DFT results

transition-state theory on rev-vdW-DF2//r2SCAN+rVV10 run on bare siloxane-reconstructed α-quartz SiO₂(0001), etch step (*O)SiF3 + Cl2(g) → *OCl + SiClF3(g) (Cl2 breaking the last Si-O back bond; once the site has reacted with 3 HF), 1.44 nm² supercell (remark: r2SCAN+rVV10 missed its lab check on barriers; a lower path may exist) finished: log10 of the rate of crossing the barrier in s⁻¹ (from the gas at 1 Torr, per free site, 25 °C) = -37.2, log10 of the rate of crossing the barrier in s⁻¹ (from the gas at 1 Torr, per free site, 250 °C) = -20.4, log10 of the rate of crossing the barrier in s⁻¹ (from the gas at 1 Torr, per free site, 600 °C) = -11.3, log10 of the rate constant of crossing the barrier in s⁻¹ (from the adsorbed state, 25 °C) = -30.7, log10 of the rate constant of crossing the barrier in s⁻¹ (from the adsorbed state, 250 °C) = -12.8